DFT results

| Formula | Symmetry | Method | Result |
|---|---|---|---|
| potassium perruthenate | No. 88 | PBEsol+DMFT at 600 K, paramagnetic | DMFT instantaneous local magnetic moment 1.721 μ_B; DMFT local moment m_loc on long timescales 0.56 μ_B; PM-state E_gap (DMFT) 0.0 eV |
| Ba2CuIrO6 (barium copper iridium oxide) | No. 87 | PBEsol+DMFT at 600 K, paramagnetic | DMFT instantaneous local magnetic moment 0.948 μ_B; DMFT local moment m_loc on long timescales 0.83 μ_B; PM-state E_gap (DMFT) 0.0 eV |
| lithiated spinel lithium manganese(III) oxide | - | PBEsol+DMFT at 600 K, paramagnetic | DMFT instantaneous local magnetic moment 3.954 μ_B; DMFT local moment m_loc on long timescales 3.87 μ_B; PM-state E_gap (DMFT) 2.4 eV |
| Ba4Ir2O9 (barium iridium oxide) | No. 164 | r²SCAN+DMFT at 600 K, paramagnetic | DMFT instantaneous local magnetic moment 1.736 μ_B; DMFT local moment m_loc on long timescales 1.05 μ_B; PM-state E_gap (DMFT) 0.0 eV |
| Eu2CoRu3Ge4 (europium cobalt ruthenium germanide) | No. 115 | PBEsol+DMFT at 600 K with a fixed double counting and no 4f levels on divalent Eu | DMFT instantaneous local magnetic moment 1.449 μ_B; DMFT local moment m_loc on long timescales 0.12 μ_B |
| pyrochlore gadolinium ruthenate | - | PBEsol+DMFT at 600 K, paramagnetic | DMFT instantaneous local magnetic moment 2.058 μ_B; DMFT local moment m_loc on long timescales 1.64 μ_B; PM-state E_gap (DMFT) 0.0 eV |